Relaxed structures from a DFT study of the Te vacancy at the Te core of the 30° Shockley partial in CdTe (F-43m)

They can include metastable forms and reference structures, such as a clean host or a free molecule. Learned potentials proposed many of the starting structures, and made any amorphous part.

The defect in the dipole's cell (Cd288Te287, charge +3, net moment 1 μB), relaxed in r2SCAN:
575
Lattice="24.8616 -22.7179 1.0841 23.4425 22.7179 -1.3517 0 0 18.5481" pbc="T T T"
Cd 33.171 11.834 -0.65
Cd 17.096 11.777 -0.558
Te 17.13 14.63 -0.551
Te 27.876 7.079 -0.457
Cd 22.486 7.997 -0.455
Cd 30.535 8.044 -0.526
Te 22.469 10.836 -0.489
Te 30.51 10.874 -0.541
Cd 25.147 11.792 -0.484
Te 25.169 14.632 -0.452
Cd 19.823 15.561 -0.466
Cd 27.84 15.597 -0.488
Cd 27.953 4.249 -0.367
Te 19.891 18.41 -0.379
Te 27.895 18.436 -0.394
Cd 22.583 19.374 -0.351
Cd 25.52 0.463 -0.167
Cd 33.473 0.512 -0.147
Cd 31.101 -3.345 0.091
Te 36.626 -4.198 0.194
Cd 36.603 -7.078 0.311
Te 17.772 -8.051 0.351
Cd 15.112 -4.048 0.442
Cd 12.385 -7.165 0.649
Cd 39.337 -3.379 0.609
Te 9.715 -8.056 0.762
Te 12.377 -4.313 0.775
Cd 7.113 -3.297 0.898
Te 39.602 -0.504 0.924
Te 47.622 -0.501 0.887
Cd 44.967 0.463 0.937
Te 7.262 -0.459 1.032
Cd 4.602 0.505 1.097
Cd 12.17 0.624 1.254
Te 4.869 3.332 1.327
Cd 7.563 4.277 1.348
Cd 39.955 4.367 1.332
Te 7.647 7.115 1.433
Te 39.929 7.172 1.418
Te 13.041 3.266 1.47
Cd 10.339 8.034 1.548
Cd 37.234 0.753 1.567
Te 37.251 3.509 1.641
Cd 34.53 8.107 1.637
Cd 13.067 11.811 1.625
Te 15.732 6.977 1.708
Te 34.526 10.923 1.66
Cd 15.813 4.119 1.815
Te 31.89 7.106 1.79
Cd 18.413 7.963 1.814
Te 18.433 10.814 1.765
Te 26.49 10.849 1.833
Cd 21.117 11.766 1.828
Cd 29.159 11.805 1.783
Te 29.162 14.64 1.825
Te 21.242 3.273 1.904
Cd 23.922 4.229 1.95
Cd 31.927 4.283 1.868
Te 23.843 7.062 1.868
Cd 26.517 8.014 1.859
Te 21.155 14.614 1.851
Cd 23.836 15.575 1.87
Cd 26.583 19.4 1.937
Te 29.296 3.287 1.96
Te 23.907 18.419 1.96
Cd 21.524 0.448 2.149
Te 18.852 -0.528 2.211
Te 26.852 -0.496 2.168
Te 34.86 -0.501 2.182
Cd 29.508 0.462 2.157
Te 24.388 -4.264 2.372
Te 32.494 -4.259 2.425
Cd 19.085 -3.375 2.402
Cd 27.063 -3.329 2.357
Te 21.724 -19.425 2.525
Cd 24.405 -18.45 2.453
Te 24.475 -15.615 2.536
Cd 27.157 -14.66 2.503
Te 27.18 -11.819 2.52
Cd 29.863 -10.882 2.532
Te 29.854 -8.034 2.481
Cd 24.468 -7.103 2.475
Cd 32.539 -7.117 2.536
Cd 35.186 -3.366 2.475
Cd 19.176 -14.631 2.632
Te 35.24 -11.834 2.607
Cd 21.83 -10.88 2.577
Te 21.793 -8.045 2.553
Te 37.949 -8.041 2.644
Te 19.147 -11.807 2.679
Cd 16.48 -7.233 2.741
Cd 40.648 -7.148 2.848
Te 16.478 -4.401 2.793
Cd 13.77 -10.901 2.862
Te 13.776 -8.078 2.926
Te 40.705 -4.285 2.927
Cd 43.42 -3.367 3.025
Cd 8.384 -7.124 3.099
Te 8.411 -4.292 3.194
Cd 11.072 -3.345 3.153
Te 43.608 -0.519 3.24
Cd 40.993 0.51 3.25
Te 3.336 -0.477 3.445
Cd 8.43 0.527 3.416
Te 11.032 -0.531 3.466
Cd 0.666 0.471 3.481
Te 41.188 3.314 3.635
Te 8.914 3.327 3.665
Cd 11.653 4.195 3.81
Cd 38.586 8.093 3.752
Te 11.691 7.045 3.857
Te 35.897 7.201 3.945
Te 14.868 -0.648 4.037
Cd 35.854 4.403 3.974
Cd 14.386 7.972 4.014
Te 14.406 10.831 3.951
Cd 33.166 11.834 3.989
Te 17.211 3.234 4.135
Te 19.804 7.054 4.133
Cd 30.53 8.04 4.112
Te 22.472 10.84 4.148
Te 30.507 10.869 4.096
Cd 17.092 11.77 4.078
Te 17.127 14.625 4.084
Te 33.279 3.316 4.192
Cd 19.886 4.218 4.217
Te 27.871 7.075 4.179
Cd 22.487 8.001 4.181
Cd 25.149 11.793 4.153
Te 25.169 14.633 4.186
Cd 19.82 15.557 4.169
Cd 27.841 15.596 4.153
Te 27.901 18.435 4.245
Te 25.28 3.287 4.282
Cd 27.941 4.245 4.268
Te 19.888 18.406 4.257
Cd 22.58 19.37 4.285
Te 22.838 -0.494 4.486
Te 30.862 -0.508 4.49
Cd 17.376 0.408 4.524
Cd 25.503 0.463 4.475
Cd 33.478 0.511 4.492
Cd 28.407 -18.442 4.742
Te 28.423 -4.266 4.686
Cd 23.044 -3.325 4.689
Cd 31.103 -3.344 4.729
Te 25.724 -19.412 4.765
Te 28.492 -15.604 4.819
Cd 31.182 -14.666 4.848
Cd 25.836 -10.88 4.838
Te 25.812 -8.04 4.797
Cd 28.491 -7.109 4.793
Te 20.376 -4.266 4.771
Te 36.624 -4.202 4.83
Cd 20.432 -18.443 4.85
Te 20.471 -15.613 4.944
Cd 23.152 -14.662 4.859
Te 23.158 -11.826 4.892
Te 31.215 -11.819 4.852
Cd 33.906 -10.895 4.93
Te 33.917 -8.034 4.863
Cd 20.454 -7.101 4.875
Cd 36.6 -7.084 4.946
Cd 17.814 -10.921 5.028
Cd 15.023 -3.233 5.042
Te 17.803 -8.095 5.063
Te 15.122 -11.807 5.173
Cd 39.336 -3.381 5.246
Cd 12.419 -7.18 5.261
Te 9.732 -8.059 5.396
Te 12.434 -4.359 5.375
Cd 7.127 -3.312 5.537
Te 47.612 -0.504 5.514
Te 39.604 -0.506 5.563
Cd 12.831 0.404 5.621
Cd 44.958 0.464 5.567
Te 7.299 -0.478 5.794
Cd 4.633 0.498 5.8
Te 4.893 3.328 5.971
Cd 7.597 4.262 6.004
Cd 39.954 4.365 5.971
Te 13.056 3.221 6.109
Te 7.664 7.102 6.083
Te 39.929 7.169 6.058
Cd 37.237 0.752 6.208
Cd 10.377 7.976 6.205
Te 37.251 3.507 6.281
Te 15.743 7.02 6.344
Cd 34.53 8.107 6.273
Te 34.527 10.923 6.296
Cd 13.064 11.806 6.257
Cd 15.752 4.165 6.381
Te 31.889 7.104 6.427
Cd 18.429 7.974 6.444
Te 18.438 10.824 6.401
Cd 29.166 11.816 6.419
Cd 31.926 4.282 6.503
Te 23.848 7.068 6.503
Cd 26.52 8.02 6.496
Te 26.497 10.855 6.469
Cd 21.122 11.771 6.465
Te 21.155 14.617 6.488
Te 29.181 14.652 6.459
Cd 23.835 15.573 6.509
Te 21.249 3.29 6.556
Te 29.294 3.287 6.593
Cd 23.927 4.234 6.595
Te 23.902 18.415 6.597
Cd 26.579 19.386 6.574
Te 18.799 -0.509 6.803
Te 26.852 -0.497 6.802
Te 34.863 -0.502 6.821
Cd 21.462 0.468 6.776
Cd 29.507 0.463 6.794
Te 24.389 -4.267 7.01
Cd 27.061 -3.328 6.995
Cd 24.402 -18.451 7.087
Cd 27.153 -14.659 7.136
Te 29.854 -8.035 7.115
Cd 24.47 -7.105 7.118
Te 32.495 -4.258 7.061
Cd 35.188 -3.368 7.112
Cd 19.001 -3.336 7.08
Te 21.721 -19.425 7.161
Te 24.473 -15.616 7.171
Te 35.25 -11.877 7.248
Te 27.178 -11.819 7.155
Cd 21.83 -10.872 7.215
Cd 29.86 -10.881 7.162
Te 21.794 -8.039 7.192
Cd 32.538 -7.115 7.166
Cd 19.179 -14.645 7.28
Te 19.158 -11.824 7.341
Te 37.949 -8.046 7.278
Cd 16.408 -7.11 7.339
Te 16.352 -4.284 7.307
Cd 13.769 -10.889 7.505
Cd 40.647 -7.15 7.483
Te 13.751 -8.067 7.582
Te 40.706 -4.286 7.563
Cd 8.406 -7.103 7.726
Cd 43.421 -3.366 7.661
Cd 11.13 -3.341 7.686
Te 8.453 -4.271 7.832
Te 11.466 -0.547 7.894
Te 43.613 -0.518 7.879
Cd 40.997 0.509 7.888
Te 3.284 -0.489 8.081
Cd 0.626 0.478 8.114
Cd 8.763 0.49 8.072
Te 8.982 3.308 8.315
Te 41.189 3.314 8.274
Cd 38.587 8.098 8.389
Cd 11.741 4.083 8.482
Te 11.725 6.97 8.516
Cd 35.852 4.407 8.611
Te 35.898 7.205 8.583
Cd 14.385 7.987 8.649
Te 14.406 10.844 8.589
Cd 33.166 11.831 8.623
Te 17.158 3.271 8.743
Cd 30.531 8.041 8.748
Te 30.506 10.869 8.732
Cd 17.095 11.776 8.712
Te 17.129 14.631 8.721
Te 33.277 3.317 8.829
Te 19.804 7.053 8.769
Te 27.873 7.076 8.815
Cd 22.488 7.998 8.817
Te 22.476 10.839 8.784
Cd 25.153 11.794 8.79
Te 25.176 14.635 8.821
Cd 19.822 15.562 8.806
Cd 27.849 15.597 8.785
Te 25.289 3.287 8.92
Cd 19.851 4.212 8.851
Cd 27.948 4.246 8.906
Te 19.891 18.411 8.894
Te 27.908 18.437 8.879
Cd 22.585 19.372 8.923
Cd 17.357 0.452 9.048
Te 14.672 -0.601 9.05
Te 22.829 -0.493 9.091
Te 30.863 -0.508 9.125
Cd 25.494 0.461 9.104
Cd 33.479 0.512 9.128
Te 28.424 -4.267 9.322
Cd 23.028 -3.322 9.314
Te 25.722 -19.409 9.398
Cd 28.407 -18.441 9.37
Te 28.489 -15.603 9.45
Te 25.817 -8.043 9.436
Cd 28.495 -7.11 9.43
Te 20.361 -4.268 9.395
Cd 31.103 -3.344 9.366
Cd 20.434 -18.448 9.492
Cd 23.155 -14.661 9.497
Cd 31.172 -14.653 9.471
Te 23.16 -11.825 9.528
Te 31.215 -11.809 9.482
Cd 25.839 -10.883 9.477
Cd 33.907 -10.885 9.543
Te 33.918 -8.027 9.492
Cd 20.436 -7.102 9.504
Te 36.626 -4.202 9.466
Te 20.476 -15.618 9.591
Te 17.766 -8.042 9.649
Cd 36.604 -7.084 9.581
Cd 14.983 -3.342 9.64
Cd 17.8 -10.871 9.651
Te 15.123 -11.802 9.811
Cd 12.389 -7.143 9.909
Cd 39.337 -3.381 9.881
Te 9.718 -8.063 10.036
Te 12.358 -4.325 10.035
Cd 7.134 -3.311 10.163
Te 39.599 -0.505 10.197
Te 47.615 -0.503 10.165
Cd 44.961 0.461 10.211
Te 7.314 -0.47 10.313
Cd 4.649 0.501 10.373
Te 4.893 3.33 10.596
Cd 7.589 4.277 10.611
Cd 39.954 4.371 10.608
Te 7.66 7.117 10.698
Te 39.928 7.175 10.696
Cd 37.234 0.756 10.843
Cd 10.363 8.02 10.78
Te 13.122 3.203 10.87
Te 37.251 3.512 10.917
Cd 34.53 8.112 10.911
Te 34.526 10.928 10.935
Cd 13.069 11.814 10.897
Cd 15.768 4.233 11.024
Te 15.765 7.073 10.986
Te 18.45 10.848 11.038
Cd 31.927 4.285 11.142
Te 23.851 7.069 11.141
Te 31.89 7.108 11.064
Cd 18.455 8.003 11.077
Cd 26.523 8.02 11.133
Te 26.498 10.856 11.107
Cd 21.135 11.787 11.099
Cd 29.167 11.815 11.056
Te 21.165 14.631 11.124
Te 29.175 14.649 11.099
Cd 23.847 15.585 11.143
Te 21.249 3.294 11.182
Te 29.296 3.289 11.233
Cd 23.93 4.234 11.225
Te 23.918 18.427 11.233
Cd 26.596 19.405 11.209
Te 18.774 -0.49 11.373
Te 26.853 -0.497 11.429
Cd 13.588 0.391 11.409
Cd 21.451 0.467 11.368
Cd 29.508 0.464 11.427
Te 34.863 -0.5 11.459
Te 24.381 -4.265 11.636
Cd 27.055 -3.329 11.627
Cd 24.407 -18.453 11.725
Cd 24.466 -7.102 11.748
Te 32.498 -4.258 11.697
Cd 35.19 -3.366 11.748
Cd 19 -3.312 11.691
Te 21.726 -19.428 11.8
Te 24.478 -15.617 11.808
Cd 27.158 -14.661 11.774
Te 27.184 -11.821 11.792
Cd 21.828 -10.873 11.848
Cd 29.866 -10.882 11.799
Te 21.79 -8.039 11.816
Te 29.858 -8.035 11.753
Cd 32.542 -7.116 11.801
Cd 19.173 -14.623 11.912
Te 35.247 -11.843 11.868
Te 37.95 -8.038 11.917
Te 16.358 -4.288 11.926
Te 19.146 -11.799 11.962
Cd 16.413 -7.12 11.967
Cd 13.766 -10.884 12.138
Cd 40.65 -7.146 12.121
Te 13.751 -8.06 12.207
Te 40.706 -4.283 12.2
Cd 43.42 -3.366 12.298
Cd 8.397 -7.107 12.362
Cd 11.074 -3.285 12.368
Te 8.425 -4.275 12.475
Te 43.604 -0.519 12.515
Cd 40.99 0.51 12.523
Cd 8.553 0.572 12.641
Te 3.345 -0.472 12.706
Te 11.169 -0.468 12.655
Cd 0.675 0.472 12.747
Te 41.189 3.314 12.909
Te 8.939 3.37 12.943
Cd 38.587 8.107 13.027
Cd 11.672 4.268 13.058
Te 11.696 7.105 13.13
Cd 35.855 4.41 13.249
Te 35.9 7.209 13.22
Te 14.412 10.858 13.232
Cd 14.397 8.002 13.294
Cd 33.171 11.847 13.262
Te 17.231 3.33 13.362
Te 19.825 7.09 13.41
Cd 30.534 8.047 13.386
Te 22.484 10.858 13.422
Te 30.513 10.877 13.371
Cd 17.101 11.785 13.352
Cd 25.162 11.806 13.428
Te 17.132 14.638 13.359
Cd 19.826 15.565 13.443
Cd 27.851 15.608 13.423
Te 33.28 3.32 13.466
Cd 27.945 4.249 13.544
Cd 19.921 4.262 13.494
Te 27.875 7.079 13.454
Cd 22.51 8.022 13.456
Te 25.179 14.644 13.46
Te 19.892 18.413 13.531
Te 27.912 18.447 13.522
Te 25.284 3.29 13.559
Cd 22.585 19.375 13.555
Te 22.833 -0.493 13.691
Cd 17.561 0.545 13.705
Cd 25.501 0.463 13.728
Te 14.949 -0.464 13.844
Te 30.862 -0.506 13.761
Cd 33.477 0.514 13.765
Cd 23.029 -3.321 13.943
Te 25.73 -19.41 14.035
Cd 28.414 -18.444 14.004
Te 20.355 -4.265 14.01
Te 28.425 -4.265 13.953
Cd 31.105 -3.343 14
Cd 20.433 -18.443 14.123
Te 28.496 -15.605 14.087
Cd 23.155 -14.662 14.13
Cd 31.183 -14.661 14.105
Te 31.217 -11.814 14.12
Cd 25.842 -10.881 14.109
Te 25.816 -8.041 14.067
Te 33.918 -8.024 14.13
Cd 20.446 -7.103 14.131
Cd 28.495 -7.108 14.064
Te 36.626 -4.199 14.105
Te 20.475 -15.613 14.217
Te 23.163 -11.827 14.158
Cd 33.906 -10.883 14.179
Cd 36.604 -7.08 14.221
Cd 14.976 -3.261 14.182
Cd 17.801 -10.87 14.289
Te 17.77 -8.035 14.282
Te 15.122 -11.791 14.447
Cd 12.411 -7.142 14.538
Cd 39.338 -3.379 14.52
Te 12.399 -4.307 14.644
Te 9.732 -8.043 14.673
Cd 7.134 -3.286 14.801
Te 39.603 -0.504 14.838
Te 47.614 -0.5 14.78
Cd 44.96 0.465 14.838
Te 7.335 -0.45 14.996
Cd 4.663 0.497 15.049
Cd 12.534 0.511 15.003
Te 4.883 3.33 15.242
Cd 39.955 4.367 15.243
Cd 7.575 4.28 15.263
Te 39.931 7.172 15.328
Te 12.993 3.295 15.408
Te 7.652 7.12 15.352
Cd 10.342 8.046 15.441
Cd 37.236 0.754 15.482
Cd 34.534 8.119 15.547
Cd 13.07 11.819 15.54
Te 37.252 3.51 15.554
Cd 15.723 4.146 15.596
Te 15.741 7.007 15.625
Te 34.535 10.937 15.569
Te 31.894 7.111 15.7
Cd 18.424 7.977 15.713
Te 18.437 10.827 15.677
Te 26.501 10.86 15.746
Cd 21.122 11.772 15.738
Cd 29.169 11.821 15.694
Te 29.18 14.658 15.735
Te 21.257 3.285 15.834
Cd 31.929 4.288 15.777
Te 23.853 7.072 15.782
Cd 26.526 8.024 15.772
Te 21.155 14.619 15.762
Cd 23.836 15.576 15.781
Cd 26.576 19.393 15.845
Te 29.298 3.289 15.868
Cd 23.936 4.239 15.872
Te 23.901 18.418 15.87
Te 18.891 -0.536 16.01
Cd 21.56 0.46 16.019
Te 26.847 -0.494 16.064
Te 34.862 -0.499 16.095
Cd 29.504 0.464 16.063
Te 24.389 -4.266 16.26
Te 32.495 -4.256 16.334
Cd 27.063 -3.326 16.259
Te 21.724 -19.424 16.433
Cd 24.405 -18.45 16.356
Te 24.477 -15.615 16.443
Cd 27.157 -14.658 16.405
Te 27.182 -11.818 16.428
Cd 29.864 -10.88 16.434
Te 21.795 -8.045 16.443
Te 29.855 -8.033 16.389
Cd 24.471 -7.105 16.383
Cd 32.54 -7.114 16.439
Cd 19.073 -3.37 16.365
Cd 35.188 -3.365 16.386
Cd 19.179 -14.634 16.545
Te 35.242 -11.822 16.515
Cd 21.836 -10.88 16.479
Te 16.362 -4.225 16.523
Te 19.154 -11.81 16.589
Te 37.952 -8.034 16.557
Cd 16.427 -7.093 16.589
Cd 13.775 -10.866 16.778
Cd 40.652 -7.143 16.759
Te 40.709 -4.28 16.838
Te 13.76 -8.034 16.854
Cd 43.424 -3.362 16.936
Cd 8.401 -7.093 16.997
Cd 11.117 -3.363 16.985
Te 8.442 -4.256 17.114
Te 43.617 -0.516 17.152
Cd 41 0.51 17.162
Te 3.288 -0.483 17.329
Cd 8.7 0.488 17.316
Te 11.389 -0.524 17.351
Cd 0.629 0.479 17.378
Te 41.192 3.315 17.546
Te 8.932 3.318 17.586
Cd 11.629 4.262 17.705
Cd 38.588 8.095 17.659
Te 11.686 7.095 17.774
Cd 35.852 4.408 17.884
Te 35.898 7.206 17.855
Cd 14.391 7.982 17.928
Te 14.41 10.839 17.868
Te 17.145 3.244 18.006
Te 19.793 7.057 18.046
Te 33.277 3.318 18.103
Cd 19.862 4.232 18.122
Te 25.293 3.288 18.197
Te 22.854 -0.491 18.375
Te 30.858 -0.508 18.398
Cd 18.081 0.651 18.375
Cd 28.399 -18.436 18.642
Te 28.42 -4.265 18.592
Cd 23.077 -3.317 18.582
Te 25.716 -19.407 18.672
Te 28.486 -15.599 18.725
Cd 31.169 -14.647 18.749
Cd 25.84 -10.882 18.749
Te 25.814 -8.04 18.706
Cd 28.494 -7.109 18.703
Te 20.416 -4.305 18.655
Cd 20.436 -18.444 18.762
Cd 23.158 -14.661 18.769
Te 23.16 -11.824 18.799
Te 31.212 -11.804 18.76
Cd 33.9 -10.874 18.829
Te 33.915 -8.017 18.771
Cd 20.455 -7.149 18.774
Te 20.477 -15.614 18.855
Cd 17.805 -10.885 18.909
Te 15.125 -11.803 19.076
